| Crystal | Space group | System | Method | Remark | Result |
|---|---|---|---|---|---|
| *CH2C(O)CCHCHC + *O → *CHC(O)CCHCHC + *OH on Rh(211) | - | - | rev-vdW-DF2 | - | d(C–H) at the transition state for the bond being cleaved 1.43 angstrom; H-O bond length in the transition state (forming bond) 1.24 angstrom; magnitude of the imaginary vibrational wavenumber at the saddle point, slab kept rigid 1574 1/cm; q_Bader(ads) at the TS -1.54 e; ΔE_ZPE‡ for the forward reaction -0.17 eV |
| Al6Re | Cmcm | - | PBEsol | not checked against measurements | ρ₀λ product along a (constant mean free path approximation) 52.5 ×10⁻¹⁶ Ω m²; ρ₀λ product along b (constant mean free path approximation) 25.8 ×10⁻¹⁶ Ω m²; (ρ₀λ)_c, constant mean free path 21.8 ×10⁻¹⁶ Ω m²; product of bulk resistivity and electron mean free path, averaged over current directions, with constant mean free path 28.9 ×10⁻¹⁶ Ω m² |
| clean Si(001)-2×1 having a lone gallium atom in the subsurface position just under the site | - | reaction SiH3CH3(g) → SiH2CH3* + H* (dissociative adsorption) at the two atoms of one dimer (bare Si and bare Si), 2.36 nm² cell | transition-state theory on rev-vdW-DF2//r²SCAN+rVV10 | r2SCAN+rVV10 missed its lab check on barriers | log10 k (s⁻¹) for barrier crossing from the adsorbed state, 800 °C 10.3; log10 k (s⁻¹) for barrier crossing from the adsorbed state, 1000 °C 10.6 |
| a-InGaZnO (In:Ga:Zn = 1:1:2) | - | In atom (with a share of the trapped electrons; neighbours O at 2.13, 2.18, 2.22 and 2.25 Å; nearest metal Ga at 2.86 Å; 1.76 Å from the defect) at an O vacancy (charge 0; the missing O was bonded to 1 In, 1 Ga and 1 Zn; nearest metals Ga at 1.4 Å, In at 1.8 Å, Zn at 2.4 Å, Zn at 3.2 Å and Zn at 3.3 Å) | r2SCAN | a learned potential made the glass | defect-induced increase in the s-electron population of the atom's sphere 0.07 |